DFT results

When one impact of a neutral 25 eV He atom on pristine Si(100) in the p(2×2) asymmetric-dimer structure (0° off-normal, 0 K slab, initial line of flight 1.79 Å from Si in the top layer and 0.84 Å from Si at z = 1.4 Å, depth z positive into the slab from the outermost host atom) is calculated with r²SCAN molecular dynamics (remark: one trajectory, not a mean), the kinetic energy of the substrate at t = 12.4 fs is 0.80 eV, the kinetic energy of the substrate at t = 14.8 fs is 1.37 eV, the kinetic energy of the substrate at t = 47.7 fs is 5.09 eV, the kinetic energy of the substrate at t = 55.9 fs is 6.79 eV, the kinetic energy of the substrate at t = 142.7 fs is 8.45 eV and the kinetic energy of the substrate at t = 252.4 fs is 6.66 eV.
We ran r²SCAN molecular dynamics on one impact of a neutral 25 eV He atom on clean W(100) surface (projectile launched perpendicular to the surface, aimed to miss one top-layer tungsten atom by 1.41 Å and another by 1.74 Å, 0 K target, depths taken from the highest host atom, negative above it) (remark: one trajectory, not a mean) and found that its kinetic energy of the substrate at t = 82.6 fs is 1.77 eV and its kinetic energy of the substrate at t = 208.6 fs is 1.40 eV.
When one impact of a neutral 6.8 eV Xe atom on clean Pt(111) surface (incident axis tilted 30° from the surface normal, two top-layer Pt atoms 1.24 and 1.32 Å off axis, slab T = 0 K, depth from the top host atom (+ below, − above)) is calculated with r²SCAN molecular dynamics (remark: one trajectory, not a mean), the kinetic energy of the substrate at t = 1.3 fs is 0.00 eV, the kinetic energy of the substrate at t = 24 fs is 0.00 eV, the kinetic energy of the substrate at t = 44.4 fs is 0.00 eV, the kinetic energy of the substrate at t = 64.9 fs is 0.00 eV, the kinetic energy of the substrate at t = 87.6 fs is 0.45 eV and the kinetic energy of the substrate at t = 93 fs is 0.97 eV.
When one impact of a neutral 50 eV Ar atom on fluorinated (-111) surface of monoclinic HfO₂ with 18.3 fluorine atoms per square nanometer (normally incident, aimed 1.14 Å from F at height 1.0 Å and 1.30 Å from Hf at depth 0.5 Å, substrate temperature 0 K, depths relative to the highest substrate atom, negative above it) is calculated with r²SCAN molecular dynamics (remark: one trajectory, not a mean), the kinetic energy of the substrate at t = 27.4 fs is 8.73 eV, the kinetic energy of the substrate at t = 28.3 fs is 9.35 eV, the kinetic energy of the substrate at t = 45.5 fs is 19.54 eV, the kinetic energy of the substrate at t = 114.2 fs is 18.11 eV, the kinetic energy of the substrate at t = 239.1 fs is 13.91 eV and the kinetic energy of the substrate at t = 323.1 fs is 14.53 eV.